compound & symmetry & system & method & remark & result \\
\hline
Ba2FePbF6 & P4/mmm & - & DFT (PBEsol) & - & density of states within about 0.2 eV of the Fermi level 0.879 states/eV per atom; spin polarisation near the Fermi level -65.90 %; largest spin moment on one atom 3.091 μB \\
TaMo2W3Al2 & C2 & -1.5% biaxial strain in the (001) plane & r²SCAN+rVV10 & - & density of states within about 0.2 eV of the Fermi level 0.285 states/eV per atom \\
HfNbSe2Te2 & Cm & - & rVV10 & - & density of states within about 0.2 eV of the Fermi level 0.537 states/eV per atom; shear modulus (Hill average) 21.43 GPa; Young's modulus (Hill average) 53.25 GPa; Poisson's ratio (Hill average) 0.242 \\
1T-niobium diselenide & - & -1.2% uniaxial strain along [11-20] & N12-SX & - & density of states within about 0.2 eV of the Fermi level 0.424 states/eV per atom; mean Fermi velocity 6.363 10⁵ m/s \\
Nb5W4Co & P4/mmm & -1.5% biaxial strain in the (100) plane & r2SCAN meta-GGA & not the ground state; doubtful & density of states within about 0.2 eV of the Fermi level 0.718 states/eV per atom; energy relative to the unstrained cell 9.328 meV/atom; mean in-plane stress, positive in tension -5.752 GPa \\
Pt5LiAg2 & I4/mmm & -1.5% biaxial strain in the (001) plane & r2SCAN meta-GGA & - & density of states within about 0.2 eV of the Fermi level 0.582 states/eV per atom; energy relative to the unstrained cell 5.877 meV/atom; mean in-plane stress, positive in tension -4.139 GPa \\
Mg2ZrCu & P4/mmm & - & HSE12s & - & density of states within about 0.2 eV of the Fermi level 0.572 states/eV per atom; mean Fermi velocity 6.635 10⁵ m/s \\
Zr2CuAs2 & P63/mmc & - & r2SCAN meta-GGA & - & density of states within about 0.2 eV of the Fermi level 0.522 states/eV per atom; shear modulus (Hill average) 55.70 GPa; Young's modulus (Hill average) 146.5 GPa; elastic constant C11 212.5 GPa; elastic constant C12 107.8 GPa; elastic constant C13 104.0 GPa \\
Cu5Ir & Cmmm & - & DFT (PBEsol) & - & density of states within about 0.2 eV of the Fermi level 0.532 states/eV per atom \\
Pd3In & Pm-3m & -0.8% uniaxial strain along [111] & vdW-DF3-opt1 & - & density of states within about 0.2 eV of the Fermi level 0.823 states/eV per atom; mean Fermi velocity 3.507 10⁵ m/s; energy relative to the unstrained cell 0.603 meV/atom; uniaxial stress, positive in tension -1.504 GPa \\
CrFe2Ni5 & I4/mmm & - & PBEsol+SOC & doubtful & density of states within about 0.2 eV of the Fermi level 0.913 states/eV per atom; largest spin moment on one atom 2.545 μB; largest orbital moment on one atom, in size 0.058 μB \\
ordered Fe3Ga0.5Al0.5 & P4/mmm & - & DFT (PBEsol) & - & density of states within about 0.2 eV of the Fermi level 0.582 states/eV per atom; spin polarisation near the Fermi level -6.54 %; shear modulus (Hill average) 62.68 GPa; Young's modulus (Hill average) 168.9 GPa; elastic constant C11 205.7 GPa; elastic constant C12 173.3 GPa \\
Nb6FeSn2 & P-62m & - & DFT-LDA & - & density of states within about 0.2 eV of the Fermi level 0.793 states/eV per atom \\
NbSiSe & P4/nmm & +0.8% biaxial strain in the (001) plane & HSE06+D3(BJ) & - & density of states within about 0.2 eV of the Fermi level 0.288 states/eV per atom \\
ScHfAu4Si2 & Amm2 & -1.6% biaxial strain in the (001) plane & r²SCAN+SOC & - & density of states within about 0.2 eV of the Fermi level 0.253 states/eV per atom \\
Ag3CuIn2 & Amm2 & - & AM05 & - & density of states within about 0.2 eV of the Fermi level 0.260 states/eV per atom \\